Ge4 Ni4 Sc3 [Immm] (r2SCAN-relaxed structure, a < b < c) was studied in r2SCAN + spin-orbit coupling + Boltzmann transport with a constant relaxation time (remark: the same calculation in r2SCAN missed its lab check on Hall coefficients for a constant mean free path), where its weak-field ordinary Hall coefficient at 295 K with the magnetic field along the a axis equals 3.26 ×10⁻¹⁰ m³/C, its low-field Hall coefficient R_0 for H ∥ b at T = 295 K equals 2.47 ×10⁻¹⁰ m³/C, its low-field ordinary R_H (295 K, H ∥ c) equals 1.52 ×10⁻¹⁰ m³/C and its 295 K ordinary Hall coeff. (low field, avg. over directions, − for electrons, + for holes) equals 2.41 ×10⁻¹⁰ m³/C.
La3 Tl5 [Cmcm] (structure optimized with r2SCAN, axes chosen so that c > a > b) was studied in HSE06 + Boltzmann transport with a constant mean free path (remark: the same calculation in r2SCAN missed its lab check), where its weak-field ordinary Hall coefficient at 295 K with the magnetic field along the a axis equals -5.88 ×10⁻¹⁰ m³/C, its low-field Hall coefficient R_0 for H ∥ b at T = 295 K equals -2.24 ×10⁻¹⁰ m³/C, its low-field ordinary R_H (295 K, H ∥ c) equals -0.727 ×10⁻¹⁰ m³/C and its 295 K ordinary Hall coeff. (low field, avg. over directions, − for electrons, + for holes) equals -2.95 ×10⁻¹⁰ m³/C.